DFT results

Task: estimate the harmonic transition-state theory on optB88-vdW//rev-vdW-DF2 result for the reaction Mo(CH2CHCH2)Cp(CO)2* → Mo(CH2CHCH)Cp(CO)2* + H* on Mo(110) precovered with 1.7 CH2CHCH2 per nm² (1.75 nm² cell) (remark: the same calculation in rev-vdW-DF2 missed its lab check on clean surfaces' barriers; may be too fast, as any rise to the separated fragments isn't counted).
Answer: log10 of the reaction probability per collision from the gas (300 °C, if the layer doesn't block it) 0.0

Task: estimate the harmonic transition-state theory on RPBE//rev-vdW-DF2 result for the reaction RuO4* → RuO3* + O* on Ru(10-15) precovered with 8.9 O per nm² (1.35 nm² cell) (remark: the barrier may be too high, as the path starts above the reactants' lowest state; the layer rearranges into a higher form than its reference, and a lower one may exist; the search may have missed a lower arrangement of the layer; the saddle is mainly another motion than the bond's breaking; may be too fast, as any rise to the separated fragments isn't counted).
Answer: log10 of the reaction probability per collision from the gas (300 °C, if the layer doesn't block it) 0.0